crystal	functional	remark	harmonic-oscillator adsorption free energy at 10 Pa, 200 °C [eV]	harmonic-oscillator adsorption free energy at 10 Pa, 300 °C [eV]	harmonic-oscillator adsorption free energy at 10 Pa, 400 °C [eV]
cyclo-CH(CH₃)CH₂CH₂CH₂CH₂ adsorption structure on Rh(100)	rev-vdW-DF2	this method missed its lab check on binding energies	0.40	0.65	0.90